Computed values

crystal, symmetry, case, measured, method, result
trigonal Sc₂Ge₂Te₅, "P3̄m1, No. 164", -, -, rev-vdW-DF2, m_e* 0.47 m_0
cubic Sc₃LaB, "Pm3̄m, No. 221", -, -, MACE-MPA-0 (machine-learned potential), heat of formation 0.0 eV atom⁻¹
monoclinic Mo₄SSeTe₆, "Pm, No. 6", +0.75% uniaxial strain along [010], -, rev-vdW-DF2, average volume per atom 24 Å^3/atom
AgAuS, Fddd, -, AgAuS (petrovskaite): density = 9.44 g/cm³ (X-ray density), GGA-PBEsol, crystal density 9.256 g/cc; average distance from each atom to its closest neighbor 2.412 Å; cell parameter a 9.549 Å; length of lattice vector b 9.988 Å; unit-cell edge length c 10.14 Å; mean bond length between the S site and its 6 nearest neighbours 2.542 Å